[r2SCAN+U] MnNiTl2O6 (P21/m): maximum local magnetic moment = 2.74 μB, saturation magnetic polarisation J_s = 0.00 T, energy of the lowest non-ferromagnetic order relative to the ferromagnetic state = -8 meV per magnetic atom
[r²SCAN] α-TiO (C2/m) (remark: the magnetic order is undecided): maximum local magnetic moment = 0.23 μB, saturation magnetic polarisation J_s = 0.00 T, abs((N_↑ − N_↓)/(N_↑ + N_↓)) at E_F = 0.0 %, energy of the lowest non-ferromagnetic order relative to the ferromagnetic state = -3 meV per magnetic atom
[r2SCAN+rVV10] AgFeSe2 (Pna21): maximum local magnetic moment = 3.42 μB, saturation magnetic polarisation J_s = 0.00 T, energy of the lowest non-ferromagnetic order relative to the ferromagnetic state = -466 meV per magnetic atom
[r²SCAN] Ca2NiN2 (I4/mmm): maximum local magnetic moment = 1.09 μB, saturation magnetic polarisation J_s = 0.00 T, energy of the lowest non-ferromagnetic order relative to the ferromagnetic state = -61 meV per magnetic atom
[r²SCAN] CrVP2 (P-6m2): maximum local magnetic moment = 0.96 μB, saturation magnetic polarisation J_s = 0.00 T, abs((N_↑ − N_↓)/(N_↑ + N_↓)) at E_F = 0.0 %, energy of the lowest non-ferromagnetic order relative to the ferromagnetic state = -8.3 meV per magnetic atom
[r²SCAN] TcSc2H2 (I4/mmm): maximum local magnetic moment = 0.57 μB, saturation magnetic polarisation J_s = 0.00 T, abs((N_↑ − N_↓)/(N_↑ + N_↓)) at E_F = 0.0 %, energy of the lowest non-ferromagnetic order relative to the ferromagnetic state = -11.1 meV per magnetic atom
[r2SCAN+U] CrAlLi6O4F4 (P2/m): maximum local magnetic moment = 2.40 μB, saturation magnetic polarisation J_s = 0.00 T, energy of the lowest non-ferromagnetic order relative to the ferromagnetic state = -41 meV per magnetic atom
[r2SCAN+rVV10] MoCs2Br6 (I4/mmm): maximum local magnetic moment = 1.47 μB, saturation magnetic polarisation J_s = 0.00 T, energy of the lowest non-ferromagnetic order relative to the ferromagnetic state = -6 meV per magnetic atom